Simulation summary

r2SCAN+rVV10 gives Rb4GaCl5 (I4) an electron band mass of 0.86 m_0. r2SCAN+rVV10 gives tetragonal Ag2HgI4 an electron band mass of 0.27 m_0. DFT-r2SCAN predicts that Rb2CaTa2O7 (I4/mmm) has an electron band mass of 0.48 m_0. r2SCAN+rVV10 gives NbHTe2 (R3m) an electron band mass of 0.50 m_0. DFT-r2SCAN gives Cu2BeBr4 (I-42m) an electron band mass of 0.30 m_0. DFT-r2SCAN predicts that Li3MnTi2S6 (C2/m) has an electron band mass of 1.40 m_0. r2SCAN+rVV10 predicts that Cs2KTlO3 (C2/m) has an electron band mass of 0.53 m_0. DFT-r2SCAN predicts that stillwellite-type BaBPO5 has an electron band mass of 0.50 m_0. DFT-r2SCAN gives Ca(OH)Cl (P63mc) an electron band mass of 0.43 m_0. r2SCAN+rVV10 predicts that K2TlRuBr6 (P-1) has an electron band mass of 2.40 m_0. r2SCAN+U gives LiBaCrF6 (P21/c) an electron band mass of 30.00 m_0. r2SCAN+rVV10 gives C14H8Cl2O2 (P2/c) an electron band mass of 7.00 m_0. DFT-r2SCAN predicts that LiDyS2 (R-3m) has an electron band mass of 0.47 m_0. DFT-r2SCAN predicts that Tb3FeGaS7 (P63) has an electron band mass of 5.20 m_0. DFT-r2SCAN predicts that Nd2Fe2O3Se2 (I4/mmm) has an electron band mass of 25.00 m_0. r2SCAN+rVV10 gives MoTe2 (P-6m2) an electron band mass of 0.70 m_0.